Calculated properties

Q: What does r2SCAN, averaged at 300 K, over all directions give for Bi12OsO20 [I23]?
A: The avg. mh* is 5.55 m₀.

Q: What does r2SCAN, of the electrons alone, at long wavelengths give for tetragonal Zn2GeS4 [I-4]?
A: The double refraction is 0.001 and the RI is 2.391.

Task: estimate the r2SCAN+rVV10 result for rhombohedral Cd4ZnSe5 [R3m].
Answer: maximum directional lattice thermal conductivity at 300 K from the Boltzmann transport equation with r2SCAN 4.10 W m⁻¹ K⁻¹

Task: estimate the HSE06 result for cubic KCu3TiSe4 [P-43m].
Answer: average volume per atom 25.4 Å^3/atom

Task: estimate the the Wannier-Mott model (on r2SCAN's masses and permittivity) result for Mg2PtO4 [Imma].
Answer: Wannier-Mott exciton binding energy 0.298 eV and Wannier-Mott exciton radius 5.7 angstrom

Q: What does r2SCAN, at 300 K with vibrations give for orthorhombic Hf3BN2 [Immm]?
A: The vibrationally corrected r²SCAN volume at 300 K is 12.45 Å^3/atom.

Task: estimate the strained cells' levels (r2SCAN, without spin-orbit coupling) result for monoclinic BiSb3S6 [P21/m].
Answer: CBM deformation potential E_def 2.5 eV

Task: estimate the r2SCAN+rVV10 result for orthorhombic Hg3GeI2 [Cmce].
Answer: E_form -0.14 eV/atom

Q: What does r2SCAN+rVV10 give for SrCuTeF [P4/nmm]?
A: The E_form is -2.14 eV/atom.

Task: estimate the r²SCAN result for monoclinic Fe13Co2 [C2/m].
Answer: calculated electronic band gap 0.00 eV

Q: What does r²SCAN give for tetragonal MoGeSi [P4/nmm]?
A: The average volume per atom is 15.0 Å^3/atom.

Q: What does r2SCAN+rVV10 give for monoclinic AgCd2GaTe4 [Cm] (remark: without scattering by electrons)?
A: The r2SCAN-BTE κl ∥ a at 300 K is 1.23 W m⁻¹ K⁻¹, the κL along b at 300 K (r2SCAN, phonon BTE) is 1.43 W m⁻¹ K⁻¹, the r2SCAN BTE lattice thermal conductivity along c at 300 K is 1.17 W m⁻¹ K⁻¹, the directionally averaged lattice thermal conductivity κl at 300 K for a monoisotopic composition (Peierls–Boltzmann equation, r2SCAN) is 1.28 W m⁻¹ K⁻¹ and the maximum directional lattice thermal conductivity at 300 K from the Boltzmann transport equation with r2SCAN is 1.43 W m⁻¹ K⁻¹.

Task: estimate the r²SCAN result for Pd4Ag3 [R-3m].
Answer: mass per unit volume 11.25 g cm⁻³, signed distance to the hull of all other phases (positive above) 7 meV atom⁻¹, E_coh 3.63 eV/atom and DOS at EF 0.71 per eV per atom

Q: What does r²SCAN give for chalcopyrite CuGaTe2 [I-42d]?
A: The maximum directional lattice thermal conductivity at 300 K from the Boltzmann transport equation with r2SCAN is 11.77 W m⁻¹ K⁻¹.

Task: estimate the r²SCAN result for rhombohedral Cd4ZnO5 [R3m].
Answer: r2SCAN-BTE κl ∥ a at 300 K 7.62 W m⁻¹ K⁻¹, κL along b at 300 K (r2SCAN, phonon BTE) 7.62 W m⁻¹ K⁻¹, r2SCAN BTE lattice thermal conductivity along c at 300 K 4.41 W m⁻¹ K⁻¹, phonon mean-free-path at a normalised accumulated thermal conductivity of 0.5 at 300 K (Peierls–Boltzmann equation, r²SCAN) 19.2 nm, directionally averaged lattice thermal conductivity κl at 300 K for a monoisotopic composition (Peierls–Boltzmann equation, r2SCAN) 6.67 W m⁻¹ K⁻¹ and r2SCAN BTE 4ph share of heat-carrying phonon scattering at T = 300 K 20.6 %

Task: estimate the anisotropic Eliashberg theory in r2SCAN result for rhombohedral Hf4N3 [R-3m].
Answer: anisotropic Migdal–Eliashberg critical temperature Tc calculated with r²SCAN 3.0 K